## trigonal W3RuC2N2 (P3m1)
DFT-r2SCAN results
theoretical density: 14.08 g/cm³
average distance from each atom to its closest neighbor: 2.107 angstrom
unit-cell edge length a: 2.887 angstrom
unit cell dimension c: 11.52 angstrom
⟨d⟩ from the Ru site to its 6 NNs: 2.277 angstrom

## cubic Al2NiCo (Fm-3m)
DFT-r2SCAN results
theoretical density: 6.086 g/cm³
average distance from each atom to its closest neighbor: 2.477 angstrom
unit-cell edge length a: 5.721 angstrom
⟨d⟩ from the Co site to its 8 NNs: 2.477 angstrom